[DFT (r2SCAN)] NaAgAl₂S₄ in I-42m, tetragonal: volume = 22 Å3/atom
[r²SCAN+U] Fe2(SeO3)3·H2O in P21/c: energy separation to the next valence band of the same spin = 0.00 eV
[r²SCAN+rVV10 shifted to the HSE06 gap] MnAs₂S₄ in C2/m, monoclinic: long-wavelength limit of the optical refractive index n_∞ = 3.07, optical permittivity ε_opt = 9.44, refractive index n (λ = 589 nm) = 3.49, Δn (long-wavelength limit) = 0.445, optical birefringence at 589 nm = 0.399, lowest photon energy with direct absorption coefficient α_dir ≥ 1 μm⁻¹ = 1.82 eV
[DFT (r2SCAN)] BaTi2F11 in Ima2: volume = 18 Å3/atom